Within RPBE, fcc Cu asymmetric Σ75 grain boundary (3 -4 0)/(2 -11 10) (52.2°) with interstitial F (site 3 of 62, sorted from most to least stable with an ML potential, 1.04 solute atoms nm⁻²) (remark: not checked against measurements; may depend on the cell's size) is found to have a segregation energy from its most stable site in bulk Cu (negative if bound) of -0.95 eV.

Al diffusion along the coincidence interface of Cu(111) with C-terminated 3C-SiC(-1-1-1) (13:9 heterointerface supercell, azimuthal angle 13.9°, misfit strain of -1.4% and -1.4% accommodated in SiC) was studied in RPBE (remark: the same calculation in r2SCAN missed its lab check; an idealized interface), where its segregation energy from its most stable site in bulk Cu (negative if bound) equals -0.27 eV.

Al hopping along the Cu/TiN coincidence interface (Cu(111) ∥ TiN(111), N-terminated) (4:3 heterointerface supercell, azimuthal angle 30°, misfit strain of -2.4% and -2.4% accommodated in TiN) was studied in r2SCAN (remark: this method missed its lab check; an idealized interface), where its segregation energy from its most stable site in bulk Cu (negative if bound) equals -0.50 eV.